compound; space group; functional; result
TaAu2Al; P63/mmc; r²SCAN; density of states within about 0.2 eV of the Fermi level 0.464 states/eV per atom
Ti3C; R-3c; HSE; calculated band gap 0.0 eV
SiSbH; P3m1; SevenNet-0+D3(BJ) (machine-learned potential); volume 23 Å³ per atom
ZrAuF6; P-1; r²SCAN+rVV10+SOC; density of states within about 0.2 eV of the Fermi level 0.570 states/eV per atom